First-principles data

compound & space group & system & theory & result \\
\hline
β-PbO2 & #136 & Fe incorporated on the Pb sublattice (FePb), 1 in 8 & GAM & net spin moment of the cell 4.004 μB; largest spin moment on one atom 3.410 μB \\
CaY3Pt8 & #156 & Ni incorporated on the Pt sublattice (NiPt) (site 2 of 4), 1 in 24 & DFT-r2SCAN & substitution energy 0.81 eV \\
PdFe5Pt & Cm & - & DFT-r2SCAN & net magnetic moment 2.18 μB per atom \\
Pd4NiCu3 & #123 & - & DFT-PBEsol & density of states within about 0.4 eV of the Fermi level 1.002 states/eV per atom; spin polarisation near the Fermi level -32.40 %; largest spin moment on one atom 0.883 μB \\